First-principles data

* bare Si(100)-p(2×2) with asymmetric dimers, reaction SiH3(NiPr2) → SiH3* + NiPr2* (dissociative adsorption), cell area 1.18 nm²: r²SCAN+rVV10 (remark: the path was followed in a higher electronic state) change in the cell's outward dipole (with the products adsorbed, from the surface before the step) 0.40 e Å